First-principles data

With r2SCAN, we obtain for K3SbO4 [No. 218] (-4.5% biaxial strain in the (001) plane) a V/N of 19.2 Å^3/atom.

Calculations on Ti2PdSb3 [No. 115] with PBEsol yield a near-Fermi-level density of states (DOS, window half-width ≈ 0.2 eV) of 0.753 states/eV per atom, a shear modulus (VRH average) of 36.37 GPa, a Hill-averaged Young's modulus of 98.58 GPa, a c11 of 149.6 GPa, a c12 of 121.7 GPa and a c13 of 77.91 GPa.